Simulation summary

rev-vdW-DF2 run on the reaction CH3C(CH)CH3* → CH3C(C)CH3* + H* on Al-terminated γ-TiAl(110) finished: carbon-hydrogen distance in the activated complex (bond being broken) = 1.64 Å, absolute value of the transition-state imaginary frequency, frozen slab = 923 cm^-1, net atomic Bader charges summed over the adsorbate in the transition state = -2.25 e, E_ZPE(TS) − E_ZPE(IS) = -0.15 eV
rev-vdW-DF2 run on reaction Ru(CH2CHCHCH2)(PhEt)* → Ru(CH2CHCHCH)(PhEt)* + H* on Ru(0001) precovered with 7.5 H per nm², 1.59 nm² cell, PhEt: ethylbenzene (remark: the barrier may be far too high, as the path may not begin at the reactant's lowest pose) finished: carbon-hydrogen distance in the activated complex (bond being broken) = 1.55 Å, absolute value of the transition-state imaginary frequency, frozen slab = 797 cm^-1, net atomic Bader charges summed over the adsorbate in the transition state = -0.47 e, E_ZPE(TS) − E_ZPE(IS) = -0.20 eV
rev-vdW-DF2 run on elementary step CH2CHCCH2* + O* → CH2CHCCH* + OH* on Rh(211) finished: carbon-hydrogen distance in the activated complex (bond being broken) = 1.37 Å, r(H···O) of the newly forming bond in the transition structure = 1.28 Å, absolute value of the transition-state imaginary frequency, frozen slab = 1549 cm^-1, net atomic Bader charges summed over the adsorbate in the transition state = -0.93 e, E_ZPE(TS) − E_ZPE(IS) = -0.13 eV
rev-vdW-DF2 run on elementary step CH2CHCH2* + O* → CH2CCH2* + OH* on Mo(111) finished: carbon-hydrogen distance in the activated complex (bond being broken) = 1.46 Å, r(H···O) of the newly forming bond in the transition structure = 1.25 Å, absolute value of the transition-state imaginary frequency, frozen slab = 1452 cm^-1, net atomic Bader charges summed over the adsorbate in the transition state = -1.71 e, E_ZPE(TS) − E_ZPE(IS) = -0.17 eV
rev-vdW-DF2 run on reaction Ni(CH2CHCH2)(Cp)* → Ni(CH2CHCH)(Cp)* + H* on Ni/Si-terminated NiSi(111) finished: carbon-hydrogen distance in the activated complex (bond being broken) = 1.66 Å, absolute value of the transition-state imaginary frequency, frozen slab = 814 cm^-1, net atomic Bader charges summed over the adsorbate in the transition state = -0.93 e, E_ZPE(TS) − E_ZPE(IS) = -0.17 eV
rev-vdW-DF2 run on elementary step CH3CH* → CH2CH* + H* on β-Mo2N(001) (Mo/N termination) finished: carbon-hydrogen distance in the activated complex (bond being broken) = 1.67 Å, absolute value of the transition-state imaginary frequency, frozen slab = 811 cm^-1, net atomic Bader charges summed over the adsorbate in the transition state = -0.86 e, E_ZPE(TS) − E_ZPE(IS) = -0.08 eV
rev-vdW-DF2 run on CH3CO* → CH2CO* + H* on Ir(211) finished: carbon-hydrogen distance in the activated complex (bond being broken) = 1.49 Å, absolute value of the transition-state imaginary frequency, frozen slab = 868 cm^-1, net atomic Bader charges summed over the adsorbate in the transition state = -0.20 e, E_ZPE(TS) − E_ZPE(IS) = -0.17 eV
rev-vdW-DF2 run on the reaction CH3CC* → CH2CC* + H* on Al-terminated Al3Ti(110) finished: carbon-hydrogen distance in the activated complex (bond being broken) = 1.70 Å, absolute value of the transition-state imaginary frequency, frozen slab = 1096 cm^-1, net atomic Bader charges summed over the adsorbate in the transition state = -3.13 e, E_ZPE(TS) − E_ZPE(IS) = -0.17 eV
rev-vdW-DF2 run on decomposition of chemisorbed or physisorbed C2H5 to surface-bound CH3CH and H on N/Ti-terminated TiN(100) finished: carbon-hydrogen distance in the activated complex (bond being broken) = 1.84 Å, absolute value of the transition-state imaginary frequency, frozen slab = 562 cm^-1, net atomic Bader charges summed over the adsorbate in the transition state = -0.12 e, E_ZPE(TS) − E_ZPE(IS) = -0.11 eV
rev-vdW-DF2 run on the reaction HCHO* → HCO* + H* on Al/Rh-terminated RhAl(110) finished: carbon-hydrogen distance in the activated complex (bond being broken) = 1.55 Å, absolute value of the transition-state imaginary frequency, frozen slab = 670 cm^-1, net atomic Bader charges summed over the adsorbate in the transition state = -0.83 e, E_ZPE(TS) − E_ZPE(IS) = -0.16 eV
rev-vdW-DF2 run on the reaction CH3CCHCCH2* → CH2CCHCCH2* + H* on Al/Ni-terminated NiAl(110) finished: carbon-hydrogen distance in the activated complex (bond being broken) = 1.71 Å, absolute value of the transition-state imaginary frequency, frozen slab = 763 cm^-1, net atomic Bader charges summed over the adsorbate in the transition state = -1.93 e, E_ZPE(TS) − E_ZPE(IS) = -0.15 eV
rev-vdW-DF2 run on elementary step Co(CH2CHCH2)* → Co(CH2CHCH)* + H* on CoSi(100) (Co/Si termination, Si precoverage 15.4 nm⁻²), 1.17 nm² of surface per periodic cell (remark: the surface itself rearranges; the barrier may be too low, as DFT didn't follow the whole path) finished: carbon-hydrogen distance in the activated complex (bond being broken) = 1.54 Å, absolute value of the transition-state imaginary frequency, frozen slab = 880 cm^-1, net atomic Bader charges summed over the adsorbate in the transition state = -0.97 e, E_ZPE(TS) − E_ZPE(IS) = -0.13 eV